DFT results

near-interface In_Hf in an a-HfO2/a-InGaZn4O7 stack, 2.6 Å into the amorphous HfO2 from interface 1, at a site bonded to 7 O; r2SCAN (remark: one site in one model; includes a wider rearrangement of the stack; involves a charge at which the stack's own anions bond to each other; the same calculation in HSE06 missed its lab check); (+1/-1) charge transition level above the VBM of amorphous InGaZn4O7: 0.58 eV